{"formula": "epitaxial Al₀.₂₅Ga₀.₇₅N constrained to the in-plane lattice of its GaN(0001) substrate", "case": "N atom (bonded to 1 H at 1.01 Å and 3 Ga at 1.95 Å; bonded to the added H; 6.3 Å into the Al0.25Ga0.75N from the interface at the Ga face (0001) of GaN) at interstitial H (charge +1; 5.3 Å into the Al0.25Ga0.75N from the interface at the Ga face (0001) of GaN) in a stack", "xc": "r2SCAN ΔSCF on HSE06 geometries", "remark": "atoms' shifts narrowly missed their lab check; one small model of the interface; the alloy is an ordered stand-in", "change in the same atom's N 1s binding energy on introducing the defect [eV]": 1.27}
{"formula": "hydroxylated hexagonal La₂O₃(0001) with a surface OH concentration of 10.0 × 10¹⁴ cm⁻²", "case": "N atom (in C6H18N3Ta; bonded to 2 C and Ta; N-C 1.44 to 1.45 Å, N-Ta 2.04 Å) of the adsorbed product of the step O-H* + O-Ta(NMe2)4* → (O)2Ta(NMe2)3* + HNMe2 (earlier: Ta(NMe2)5 binds at O-H and loses NMe2 as HNMe2), coverage 0.83 per nm²", "xc": "PBEsol ΔSCF on r2SCAN+rVV10 geometries", "remark": "not checked against measurements; one of several forms of this termination; the surface is metastable, as it has a lower form; the product may have lower forms; a little less sure, as it converged slowly", "core-level N 1s binding-energy shift relative to N bonded to 2 C and Ta in gaseous Ta(NMe2)5, a mean over 5 such atoms [eV]": -1.69}
{"formula": "OH-terminated amorphous Ta₂O₅ (4.7 OH nm⁻²)", "case": "N atom (in C4H14N2OZr; bonded to H, 2 C and Zr; donating an H bond to O) of the adsorbed product of the step O-Zr(NMe2)3* + H2O → O-Zr(NMe2)2(OH)* + HNMe2 (earlier: Zr(NMe2)4 binds at O-H and loses NMe2 as HNMe2), coverage 0.79 per nm²", "xc": "PBEsol ΔSCF on r2SCAN+rVV10 geometries", "remark": "not checked against measurements; one small patch, and a learned potential made the glass; the surface is metastable, as it has a lower form; one NMe2 had taken a further hydrogen beforehand, which the equation doesn't show; the product may have lower forms", "N 1s BE shift vs. N bonded to 2 C and Zr in TDMAZ vapor [eV]": 1.75}
{"formula": "bare amorphous Al2O3", "case": "N atom (bonded to 3 H, and to Al of the surface) of intact adsorbed NH3, coverage 0.90 per nm²", "xc": "HSE06 ΔSCF on r2SCAN+rVV10 geometries", "remark": "not checked against measurements; one small patch, and a learned potential made the glass", "XPS chemical shift of N 1s vs. N bonded to 3 H in NH₃(g) [eV]": 2.25}
{"formula": "bare (100) face of TiN", "case": "N atom (in C4H13N2Si; bonded to 2 C and Si, and to Ti of the surface) of the adsorbed product of the step SiH(NMe2)3 → SiH(NMe2)2* + NMe2*, coverage 0.86 per nm²", "xc": "r2SCAN ΔSCF on r2SCAN+rVV10 geometries", "remark": "not checked against measurements; the program warned about the relaxation's electronic state; the product may have lower forms; the hole is probably overscreened in this small cell", "N 1s CLS (ref.: N bonded to 2 C and Si in SiH(NMe2)3 gas, WF of adsorbate-free surface added) [eV]": -1.70, "final-state (screening) part of the N 1s shift (relative to N bonded to 2 C and Si in gaseous SiH(NMe2)3, after adding the adsorbate-free surface's work function) [eV]": -2.17}
{"formula": "hydrogen-passivated Si₀.₅Ge₀.₅(100)-2×1 surface (one H on each dimer atom)", "case": "N atom (in C6H18AlN3; bonded to 2 C and Al, and to Si of the surface) of reacted Al(NMe2)3 (inserted into a surface Ge-Si bond), coverage 0.82 per nm²", "xc": "HSE06 ΔSCF on r2SCAN+rVV10 geometries", "remark": "not checked against measurements; one random arrangement of the alloy; other products may be lower", "N 1s CLS (reference: N bonded to 2 C and Al in gas-phase Al(N(CH3)2)3) [eV]": 1.02}
{"formula": "bare (100) face of MgO", "case": "N atom (bonded to C and W) of intact adsorbed W(NtBu)2(NMe2)2, coverage 0.57 per nm²", "xc": "PBEsol ΔSCF on r2SCAN+rVV10 geometries", "remark": "not checked against measurements; less sure, as electrons probably drifted into a level that the hole pulls down", "core-level N 1s binding-energy shift (relative to N bonded to C and W in gaseous W(NtBu)2(NMe2)2) [eV]": -0.50}
{"formula": "β-Si₃N₄ (0001) with surface densities of 6.0 nm⁻² for NH₂ and 6.0 nm⁻² for NH", "case": "N atom (in BClH3N2; bonded to H, B and N) of the adsorbed product of the step N-BCl2* + N2H4 → N-BCl(NHNH2)* + HCl (earlier: BCl3 binds at N-H and loses Cl as HCl), coverage 0.67 per nm²", "xc": "PBEsol ΔSCF on r2SCAN+rVV10 geometries", "remark": "not checked against measurements; the product may have lower forms", "BE(N 1s) − BE(N 1s, N bonded to 2 H and N in N₂H₄ gas) [eV]": -2.52}
{"formula": "clean m-HfO₂(1̄11)", "case": "N atom (in C4H12NSi; bonded to 2 C and Si, and to Hf of the surface) of the adsorbed product of the step SiH2(NEt2)2 → SiH2(NEt2)* + NEt2*, coverage 0.76 per nm²", "xc": "PBEsol ΔSCF on r2SCAN+rVV10 geometries", "remark": "not checked against measurements; the product may have lower forms", "N 1s XPS binding-energy shift relative to N bonded to 2 C and Si in gaseous bis(diethylamino)silane (BDEAS) [eV]": 0.77}
{"formula": "clean NiSi(010) (Pnma setting, b the shortest axis)", "case": "N atom (bonded to 2 H and C, and to Si of the surface) of intact adsorbed MeNH2, coverage 0.89 per nm²", "xc": "PBEsol ΔSCF on r2SCAN+rVV10 geometries", "remark": "not checked against measurements; the thin slab distorts; the surface is metastable, as it has a lower form", "core-level N 1s binding-energy shift (relative to N bonded to 2 H and C in gaseous MeNH2, after adding the adsorbate-free surface's work function) [eV]": 0.57}
{"formula": "bare (100)-oriented germanium surface with asymmetric dimers in a primitive (2×2) pattern", "case": "N atom (bonded to 2 N) of intact adsorbed benzotriazole, coverage 0.78 per nm²", "xc": "PBEsol ΔSCF on r2SCAN+rVV10 geometries", "remark": "not checked against measurements; less sure, as electrons probably drifted into a level that the hole pulls down", "core-level N 1s binding-energy shift (relative to N bonded to 2 N in gaseous benzotriazole) [eV]": -1.13}
{"formula": "α-cristobalite SiO₂ (101) with silanol number αOH = 4.9 nm⁻² (single silanols)", "case": "N atom (in C8H17N2Ni; bonded to 2 C and Ni; accepting an H bond from O; one of 2 alike) of the adsorbed product of the step O-H* + Ni(iPr-amd)2 → O-Ni(iPr-amd)* + HiPr-amd (iPr-amd = N,N'-diisopropylacetamidinato), coverage 0.61 per nm²", "xc": "r2SCAN ΔSCF on r2SCAN+rVV10 geometries", "remark": "not checked against measurements; the product may have lower forms", "XPS chemical shift of N 1s vs. N bonded to 3 H in NH₃(g) [eV]": -1.88, "N 1s initial-state shift vs. N bound to 3 H in NH₃(g) [eV]": 1.10, "N 1s final-state shift (screening part only) vs. N bonded to 3 H in NH₃(g) [eV]": -2.98}
{"formula": "hydroxylated monoclinic ZrO₂ (001) facet with 7.5 μ-OH groups per nm²", "case": "N atom (in C6H17HfN2O; bonded to 2 C and Hf; one of 2 alike) of the adsorbed product of the step O-Hf(NEtMe)3* + H2O → O-Hf(NEtMe)2(OH)* + HNEtMe (earlier: Hf(NEtMe)4 binds at O-H and loses NEtMe as HNEtMe), coverage 0.93 per nm²", "xc": "HSE06 ΔSCF on r2SCAN+rVV10 geometries", "remark": "not checked against measurements; the product may have lower forms", "N 1s CLS (reference: N bound to 2 C and 1 Hf in gas-phase TEMAHf) [eV]": -0.61}
{"formula": "bare W(110)", "case": "N atom (in C8H21N2Si; bonded to 2 C and Si, and to W of the surface) of reacted SiH2(NEt2)2 (split into C8H21N2Si (on W) and H (on W)), coverage 0.67 per nm²", "xc": "RPBE ΔSCF on r2SCAN+rVV10 geometries", "remark": "not checked against measurements; other products may be lower", "core-level N 1s binding-energy shift (relative to N bonded to 2 C and Si in gaseous SiH2(NEt2)2, after adding the adsorbate-free surface's work function) [eV]": 0.23}
{"formula": "Si₃N₄/GaN system (polar GaN orientations)", "case": "N atom (bonded to 1 H at 1.02 Å and 3 Ga at 1.93 to 1.95 Å; bonded to the added H; 0.9 Å into the GaN from the interface at the N face (000-1) of GaN) at interstitial H (charge +1; 0.2 Å into the amorphous Si3N4 from the interface at the N face (000-1) of GaN) in a stack", "xc": "HSE06 ΔSCF", "remark": "atoms' shifts narrowly missed their lab check; one small model of the interface", "shift in the nitrogen 1s core-electron binding energy from its mean inside the pristine GaN [eV]": 1.48}
{"formula": "gaseous acetonitrile (MeCN)", "case": "N atom (bonded to C), isolated molecule", "xc": "CCSD(T) with a fixed core hole on r2SCAN+rVV10 geometries", "XPS chemical shift of N 1s vs. N bonded to 3 H in NH₃(g) [eV]": 0.07}
{"formula": "pristine Rh(111)", "case": "N atom (in a molecule with no bond to the surface; bonded to 2 C and Si) of intact adsorbed SiH3(NiPr2), coverage 1.01 per nm²", "xc": "PBEsol ΔSCF on r2SCAN+rVV10 geometries", "remark": "not checked against measurements; at best metastable, as a reacted form is lower; the hole is probably overscreened in this small cell", "N 1s CLS (reference: N bonded to 2 C and Si in SiH₃(NiPr₂) gas, WF of the adsorbate-free surface added) [eV]": -0.60}
{"formula": "Si3N4 on Si(111)", "case": "N atom (bonded to 1 H at 1.02 Å and 2 Si at 1.67 to 1.83 Å; 2.8 Å from the defect's centre; 1.1 Å into the amorphous Si3N4 from the interface) at an N vacancy (charge +1; 2.2 Å into the amorphous Si3N4 from the interface) in a stack", "xc": "r2SCAN ΔSCF on HSE06 geometries", "remark": "atoms' shifts narrowly missed their lab check; one small model of the interface", "N 1s XPS peak shift toward higher binding energy from the average position inside the amorphous Si₃N₄ before the defect is introduced [eV]": 1.57}
{"formula": "wurtzite gallium nitride", "case": "Ir at an interstitial site (Irᵢ), charge +3, atom: N with 4 Ga at 2.00 to 2.07 Å and 1 Ir at 2.22 Å, 2.2 Å from the defect", "xc": "r2SCAN ΔSCF", "remark": "such values missed their lab check", "ΔBE(N 1s) vs. defect-free bulk [eV]": 1.78, "initial-state component of the nitrogen 1s XPS chemical shift, referenced to the defect-free host [eV]": 2.11, "final-state contribution to the N 1s core-level shift relative to the perfect crystal [eV]": -0.33}
{"formula": "pristine Ta(110)", "case": "N atom (in C6H14NSi; bonded to 2 C and Si) of reacted SiH3(NiPr2) (split into C6H14NSi (on Ta) and 3 × H (on Ta)), coverage 0.81 per nm²", "xc": "r2SCAN ΔSCF on r2SCAN+rVV10 geometries", "remark": "not checked against measurements; other products may be lower", "N 1s CLS (reference: N bonded to 2 C and Si in SiH₃(NiPr₂) gas, WF of the adsorbate-free surface added) [eV]": -1.27, "initial-state part of the N 1s shift (relative to N bonded to 2 C and Si in gaseous SiH3(NiPr2), after adding the adsorbate-free surface's work function) [eV]": 1.20, "final-state (screening) part of the N 1s shift (relative to N bonded to 2 C and Si in gaseous SiH3(NiPr2), after adding the adsorbate-free surface's work function) [eV]": -2.47}
{"formula": "Ru(0001), with a full layer of H in fcc hollows", "case": "N atom (in C16H40N4Ta, which has no bond to the surface; bonded to 2 C and Ta; one of 2 alike) of reacted Ta(NtBu)(NEt2)3 (turned into C16H40N4Ta (with H from the slab, with no bond to the surface)), coverage 0.63 per nm²", "xc": "RPBE ΔSCF on r2SCAN+rVV10 geometries", "remark": "not checked against measurements; other products may be lower; the hole is probably overscreened in this small cell; a charge-transfer final state, so the main line may lie higher", "core-level N 1s binding-energy shift (relative to N bonded to 2 C and Ta in gaseous Ta(NtBu)(NEt2)3, after adding the adsorbate-free surface's work function) [eV]": 0.92}
{"formula": "hydroxylated wurtzite ZnO(0001) with a bridging OH density of 5.6 × 10¹⁴ cm⁻²", "case": "N atom (bonded to 2 C and Si, and to Zn of the surface) of intact adsorbed SiMe3(NMe2), coverage 0.92 per nm²", "xc": "HSE06 ΔSCF on r2SCAN+rVV10 geometries", "remark": "not checked against measurements; the slab has an unscreened polarization field; a bond of the surface opens", "N 1s CLS (reference: N bonded to 2 C and 1 Si in gaseous TMSDMA) [eV]": -0.67}
{"formula": "AlN(0001), with three F for every four top Al atoms", "case": "N atom (bonded to 2 C and Hf, and to Al of the surface; one of 2 alike) of intact adsorbed Hf(NMe2)4, coverage 1.00 per nm²", "xc": "r2SCAN ΔSCF on r2SCAN+rVV10 geometries", "remark": "not checked against measurements; the slab has an unscreened polarization field; partly dissociated, with a bond stretched by over 18%; a bond of the surface opens", "N 1s CLS vs. the N site with one Hf and 2 C as bonded neighbours in gas-phase TDMAHf [eV]": 1.64, "N 1s core-level shift in the initial-state approximation, referenced to N bonded to 2 C and Hf in gas-phase Hf[N(CH3)2]4 [eV]": 2.72, "core-hole screening contribution to the N 1s core-level shift with respect to N bound to 2 C and Hf in gas-phase TDMAH [eV]": -1.08}
{"formula": "SiO₂ film on Si₃N₄", "case": "N atom (bonded to 3 Si at 1.68 to 1.77 Å; bonded to the added Si; 6.5 Å into the amorphous Si3N4 from the other interface) at interstitial Si (charge 0; 6.6 Å into the amorphous Si3N4 from the interface) in a stack", "xc": "PBEsol ΔSCF on HSE06 geometries", "remark": "atoms' shifts narrowly missed their lab check; one small model of the interface; includes a wider rearrangement of the stack; a bond of the stack has broken; not converged with the cell's size", "N 1s XPS peak shift toward higher binding energy from the average position inside the amorphous Si₃N₄ before the defect is introduced [eV]": -0.58, "ΔE_init(N 1s) relative to the mean binding energy inside defect-free a-Si₃N₄ [eV]": -0.63}